PBE0-D3(BJ)//ωB97X-D3(BJ) gives the gas-phase dissociative ionization e⁻ + SiH3(OiPr) → SiH2(OiPr) + H⁺ + 2 e⁻ (remark: not checked against measurements) a thermodynamic energy threshold E_thr at 0 K of 17.33 eV.
ωB97M-V//ωB97X-D3(BJ) gives the gas-phase ion-pair formation e⁻ + SnMe(NH2)2 → Sn(NH2)2⁺ + CH3⁻ + e⁻ (remark: not checked against measurements) a thermodynamic energy threshold E_thr at 0 K of 9.29 eV.
r²SCAN-D4//ωB97X-D3(BJ) gives Sn⁺ production in the gas phase through e⁻ + SnO → Sn⁺ + O + 2e⁻ (remark: not checked against measurements) a thermodynamic energy threshold E_thr at 0 K of 12.69 eV.
ωB97M-V//ωB97X-D3(BJ) predicts that the gas-phase dipolar dissociation e⁻ + Fe(CO)₃ → Fe(CO)₂⁻ + CO⁺ + e⁻ (remark: not checked against measurements; a ground state's spin is unsure; spin-contaminated) has a thermodynamic energy threshold E_thr at 0 K of 14.48 eV.